Calculated properties

crystal & space group & case & theory & remark & result \\
\hline
CH3-functionalized a-SiO2 with 4.1 Si-CH3 sites per nm² & - & F atom (bonded to C of the surface) of reacted ClF3 (split into ClF (with no bond to the surface), CH3F (with CH3 from the slab, with no bond to the surface) and F (on Si)), adsorbed at a surface density of 0.69 × 10¹⁴ per cm² & PBEsol ΔSCF on r2SCAN+rVV10 geometries & not checked against measurements; one small patch, and a learned potential made the glass; other products may be lower & F 1s chemical shift referenced to gas-phase ClF3, mean of 3 F bonded to Cl -1.96 eV \\
bare monoclinic ZrO2(-111) & - & F atom (bonded to C, and to Zr of the surface) of intact adsorbed CF4, coverage 0.75 per nm² & HSE06 ΔSCF on r2SCAN+rVV10 geometries & not checked against measurements & F 1s core-level shift (CLS) from the line of F bound to C in gas-phase CF4 -0.60 eV \\
amorphous HfO2 bearing 6.7 fluorine atoms per square nanometer & - & F atom (bonded to Si, and to Hf of the surface; one of 3 alike) of intact adsorbed SiF4, adsorbed at a surface density of 0.84 × 10¹⁴ per cm² & PBEsol ΔSCF on r2SCAN+rVV10 geometries & not checked against measurements; one small patch, and a learned potential made the glass; the surface is metastable, as it has a lower form; a bond of the surface opens & F 1s core-level shift (CLS) from the line of F bound to Si in gas-phase SiF4 -2.73 eV \\
bare MgO(100) & - & F atom (bonded to C, and to Mg of the surface) of intact adsorbed hexafluoroacetylacetone (enol), coverage 0.71 per nm² & r2SCAN ΔSCF on r2SCAN+rVV10 geometries & not checked against measurements; at best metastable, as a reacted form is lower; a bond of the surface opens & F 1s binding energy shift relative to F bonded to C in gas-phase hexafluoroacetylacetone (1.32 Å from its heavy neighbor) -1.56 eV; initial-state part of the F 1s shift (relative to F bonded to C in gaseous Hhfac, 1.32 Å from its heavy neighbour) -0.40 eV; final-state (screening) part of the F 1s shift (relative to F bonded to C in gaseous Hhfac, 1.32 Å from its heavy neighbour) -1.16 eV \\
α-aluminum oxide & - & Y_Al-F_O pair, charge +1, atom: F with 3 Al at 1.93 to 2.20 Å and 1 Y at 2.39 Å, part of the defect & PBEsol ΔSCF on r2SCAN geometries & such values missed their lab check, which had only other elements & F 1s core-level shift with respect to F_O in the +1 charge state -0.24 eV \\
beta-Ga2O3 & C2/m & F on O's site next to Zn on Ga's site, charge 0, on the O site with 3 Ga at 1.84 to 1.94 Å and the Ga site with 4 O at 1.84 to 1.87 Å, atom: F with 2 Ga at 2.06 Å, 1 Zn at 2.09 Å and 1 O at 2.57 Å, part of the defect & r2SCAN ΔSCF & such values missed their lab check, which had only other elements & F 1s core-level shift with respect to F_O in the +1 charge state -0.86 eV; initial-state F 1s binding-energy shift with respect to the F_O defect with charge +1 -0.86 eV; final-state relaxation contribution to the F 1s BE shift (reference: F on the O sublattice at charge +1) 0.00 eV \\
clean Mo(110) & - & F atom (bonded to Si) of intact adsorbed SiF2, adsorbed at a surface density of 0.89 × 10¹⁴ per cm² & r2SCAN ΔSCF on r2SCAN+rVV10 geometries & not checked against measurements & F 1s BE shift (after adding the work function of the surface without adsorbates, reference: F attached to Si in SiF2 vapor) -3.18 eV; F 1s BE shift, initial-state part (adsorbate-free surface WF added, reference: F bonded to Si in gas-phase SiF2) -0.51 eV; F 1s BE shift due to final-state effects, referenced to F bound to Si in SiF2 vapor (WF of the adsorbate-free surface added to the BE) -2.67 eV \\
rhombohedral LAO & - & V_La-F_O pair, charge -2, atom: F with 2 Al at 1.98 Å and 3 La at 2.70 to 2.93 Å, part of the defect & r2SCAN ΔSCF & such values missed their lab check, which had only other elements & F 1s core-level shift with respect to F_O in the +1 charge state -0.76 eV; initial-state F 1s binding-energy shift with respect to the F_O defect with charge +1 -0.87 eV; final-state relaxation contribution to the F 1s BE shift (reference: F on the O sublattice at charge +1) 0.11 eV \\